{"compound": "MgZn7", "space_group": "P-6m2, no. 187", "method": "r2SCAN meta-GGA", "E_f [eV per atom]": 0.0}
{"compound": "CNV2", "space_group": "P63/mmc, no. 194", "method": "r2SCAN meta-GGA", "atomic volume [Å³/atom]": 9}
{"compound": "Mg2RuH6", "space_group": "C2/m", "method": "r2SCAN meta-GGA", "theoretical VBM–CBM gap [eV]": 3.5}
{"compound": "chalcopyrite LGSe", "method": "r2SCAN meta-GGA", "E_f [eV per atom]": -1.1}